Calculated properties

With PBEsol, we obtain for Au3Bi2In (space group Cmcm) an electronic density of states near the Fermi level (within about 0.4 eV) of 0.367 states/eV per atom.

Calculations on the (010) surface of RbNa5As2 (space group Immm) (8.9 Å film) with PBEsol yield a valence band maximum below the vacuum level of 2.62 eV.

Calculations on Al3Cu7(110) surface (space group C2/m) (7.1 Å film) with HSE06 (remark: doubtful: the cells may differ in a second way, such as a distortion that only some of them made, so their differences needn't come from the stated change) yield a workfunction of 4.40 eV.

With rVV10, we obtain for In incorporated on the Sn sublattice (In(Sn)) in S2Se2SnZr (space group C2/m) (1 in 6) a substitutional energy of 0.20 eV.

With PBEsol, we obtain for GaSeTe (space group P1) a volume per atom of 26.4 Å³ per atom.

Calculations on an atomically thin sheet of InSbSe (space group Pm) (1 layer) with HISS (remark: doubtful) yield an electron affinity χ of 3.55 eV.

Calculations on Ag3Au2Zn6(100) surface (space group C2/m) (12.5 Å film) with PBEsol yield a surface energy σ of 0.87 J m-2.

Calculations on Ca incorporated on the La sublattice (Ca(La)) in GaLaMgPd2 (space group I-4m2) (1 in 5) with r2SCAN yield a substitutional energy of 0.41 eV.

Calculations on IO6PbSc (space group P312) with HSEsol yield a calculated minimum direct band gap of 3.238 eV.

Calculations on ordered InP0.5Sb0.5 (space group Pm) with r2SCAN yield an a-axis length of 6.215 Å, a cell parameter along the b axis of 4.401 Å and a c-axis length of 13.22 Å.

Calculations on a neutral Cl-on-Br antisite in a sheet of ZrBrCl (36-atom cell) with HISS (remark: doubtful) yield an electron affinity χ of 2.80 eV.

Calculations on Al2AsGaSb2(100) surface (space group I-4m2) (4.2 Å film) with r2SCAN yield a surface energy σ of 0.54 J m-2.

Calculations on the (100) surface of Cd2Hg3Te5 (space group Imm2) (9.2 Å film) with PBEsol yield an electron affinity χ of 4.13 eV.

Calculations on LaSSeTl(11-20) surface (space group R3m) (10.7 Å film) with PBEsol yield an electron affinity χ of 2.79 eV.

Calculations on Cl incorporated on the Se sublattice (Cl(Se)) (site 5 of 7) in Hf2Se7Ta2Te (space group Pm) (1 in 14) with rev-vdW-DF2 (remark: doubtful: it includes the strain energy of another functional's geometry) yield a substitutional energy of -0.66 eV.

Calculations on CuMg4O5 (space group I4/mmm) with PBEsol yield an electronic density of states near the Fermi level (within about 0.4 eV) of 0.173 states/eV per atom, a spin polarization around the Fermi energy of -28.61 % and a maximum local spin moment of 0.490 Bohr magnetons.